Computed values

crystal & symmetry & method & result \\
\hline
trigonal Os$_{8}$HfSc$_{3}$ & P3m1 & r²SCAN & total magnetic moment per atom 0.00 μ_B/atom \\
rhombohedral ordered Mg$_{2.4}$Zn$_{0.6}$Pt$_{2}$ & R3m & r²SCAN & enthalpy of formation -0.71 eV/atom \\